SnSi3CGe3 (010) surface (#8), thickness t = 7.7 Å by PBE (remark: doubtful: it includes the strain energy of another functional's geometry) → surface energy σ 1.01 J/m²
rutile TiO2 (P42/mnm), (100) surface, 13.9 Å film by PBE → surface energy σ 0.59 J/m²; vs experiment: TiO2 (rutile, P42/mnm): mean surface energy = 2.2 J/m² (surface enthalpy)
Mo (Im-3m), (001) surface, 9.4 Å film by PW91 (remark: doubtful: it includes the strain energy of another functional's geometry) → surface energy σ 3.16 J/m²; vs experiment: Mo (Im-3m): mean surface energy = 1.96 J/m² (at melting point)
ordered Ga0.6Al0.4P (010) surface (#8), thickness t = 3.8 Å by PET-OMat-S (machine-learned potential) → surface energy σ 0.64 J/m²
ordered Zr0.5Ti0.5O2 (001) surface (#13), thickness t = 7.6 Å by PBEsol → surface energy σ 1.10 J/m²
LiMgAs (F-43m), (110) surface, 8.8 Å film by r2SCAN → surface energy σ 0.75 J/m²
MgZr (11-20) surface (#166), thickness t = 10.6 Å by LDA (remark: doubtful: it includes the strain energy of another functional's geometry) → surface energy σ 1.51 J/m²
orthorhombic Ni2Si (010) surface, thickness t = 7.4 Å by PBE (remark: doubtful: it includes the strain energy of another functional's geometry) → surface energy σ 2.05 J/m²
TaW2 (001) surface (#69), thickness t = 6.7 Å by LDA (remark: doubtful: it includes the strain energy of another functional's geometry) → surface energy σ 3.74 J/m²
InBi (100) surface (#129), thickness t = 14.9 Å by MS2 (remark: doubtful: it includes the strain energy of another functional's geometry) → surface energy σ 0.55 J/m²
PdAu (10-10) surface (#166), thickness t = 4.9 Å by revPBE (remark: doubtful: it includes the strain energy of another functional's geometry) → surface energy σ 1.18 J/m²
ZrSiC2 (11-20) surface (#186), thickness t = 6.6 Å by PET-OMAD-S (machine-learned potential) (remark: doubtful: the cells may differ in a second way, such as a distortion that only some of them made, so their differences needn't come from the stated change) → surface energy σ 1.22 J/m²
ordered Ta0.25Nb0.75 (110) surface (#225), thickness t = 9.4 Å by PBEsol (remark: doubtful: it includes the strain energy of another functional's geometry) → surface energy σ 2.37 J/m²
InGa5As6 (10-10) surface (#157), thickness t = 18.2 Å by SevenNet-l3i5 (machine-learned potential) → surface energy σ 0.47 J/m²
LiNbO3 (001) surface (#15), thickness t = 14.7 Å by PBEsol → surface energy σ 2.28 J/m²
ZrWC2 (11-20) surface (#187), thickness t = 7.6 Å by AM05 (remark: doubtful: it includes the strain energy of another functional's geometry) → surface energy σ 2.79 J/m²
L10 NiPd (P4/mmm), (110) surface, 9.4 Å film by r2SCAN (remark: doubtful: it includes the strain energy of another functional's geometry) → surface energy σ 1.91 J/m²
EuGe2 (P6/mmm), (11-20) surface, 11.0 Å film by PBE → surface energy σ 0.53 J/m²
ZrVSi (001) surface (#129), thickness t = 14.5 Å by PBE → surface energy σ 2.00 J/m²
CO2 (0001) surface (#152), thickness t = 4.6 Å by PBE → surface energy σ -1.10 J/m²
IrCo2 (001) surface (#15), thickness t = 10.4 Å by PET-OMat-S (machine-learned potential) → surface energy σ 2.10 J/m²
Hf2CO (10-10) surface (#166), thickness t = 3.7 Å by PBE (remark: doubtful: it includes the strain energy of another functional's geometry) → surface energy σ 2.44 J/m²
GePbCSn (11-20) surface (#156), thickness t = 6.1 Å by PET-OMAD-S (machine-learned potential) → surface energy σ 0.02 J/m²
Ag3Pd (111) surface (#221), thickness t = 7.1 Å by RPBE (remark: doubtful: it includes the strain energy of another functional's geometry) → surface energy σ 0.77 J/m²
MgCdZn3Se5 (11-20) surface (#160), thickness t = 4.1 Å by PET-MAD-S 1.6 (machine-learned potential) → surface energy σ 0.34 J/m²
Sr2HfZrN4 (010) surface (#12), thickness t = 5.0 Å by PBEsol → surface energy σ 2.00 J/m²
CdSnTe3 (11-20) surface (#160), thickness t = 6.6 Å by PBE → surface energy σ 0.20 J/m²
MgCd2HgSe4 (010) surface (#8), thickness t = 8.6 Å by AM05 → surface energy σ 0.30 J/m²
L12 PdCu3 (Pm-3m), (111) surface, 4.3 Å film by PW91 (remark: doubtful: it includes the strain energy of another functional's geometry) → surface energy σ 1.62 J/m²
TaNbCN (010) surface (#8), thickness t = 6.0 Å by PBE → surface energy σ 2.75 J/m²
K2PdAs2 (100) surface (#63), thickness t = 13.2 Å by PET-MAD-S 1.6 (machine-learned potential) → surface energy σ 0.34 J/m²
NaAuPb (110) surface (#69), thickness t = 9.8 Å by r2SCAN+rVV10+SOC (remark: doubtful: it includes the strain energy of another functional's geometry) → surface energy σ 0.58 J/m²